Computed values

formula	case	method	remark	stable charge state across the a-InGaZn4O7 band gap [e]
missing O atom with 2 F atoms added, near the boundary of amorphous Al2O3 on amorphous InGaZn4O7	0.2 Å from interface 2 on the amorphous InGaZn4O7 side	r2SCAN meta-GGA	one site in one model; shallow levels aren't counted	0.00
O vacancy decorated with H and F near the interface of amorphous HfO2 on amorphous InGaZn4O7	0.2 Å from interface 1 on the amorphous HfO2 side	HSE06 hybrid DFT	one site in one model; shallow levels aren't counted; includes a wider rearrangement of the stack	2